First-principles data

compound  functional  remark  result
Pt(111) on top of Li3PO4(010)  r²SCAN+rVV10  this method failed a lab check: a work of adhesion's change between two substrates  Young–Dupré contact angle 130 degrees
Cr(110) on top of α-cristobalite-type SiO2(111)  r²SCAN+rVV10  this method failed a lab check: a work of adhesion's change between two substrates  Young–Dupré contact angle 128 degrees
Cu(001) on top of NbN(001)  r²SCAN+rVV10  -  Young–Dupré contact angle 85.9 degrees; interface spacing 2.33 Å